Ga3PAsSb [P3m1], (11-20) surface, 4.1 Å film by PBEsol+D3 (remark: doubtful: it includes the strain energy of another functional's geometry) => surface energy per unit area 0.68 J/m2
Ga3Al2N5 [Cm, No. 8] by DFT (PBEsol) => a 10.43 Å, lattice constant b 3.147 Å, lattice parameter c 7.705 Å, ρ 5.028 g/cm3, average nearest-neighbor distance 1.907 Å, cell angle beta (conventional cell) 119.5 °
Ti2RuCu [P4/mmm, No. 123], (110) face, 6.5-Å-thick slab by DFT (PBEsol) => WF 4.42 eV
NbS2 [P63/mmc], sheet, 1 layer by LDA (VWN) => D(E) averaged from about 0.2 eV below to about 0.2 eV above E_F 0.856 states/eV per atom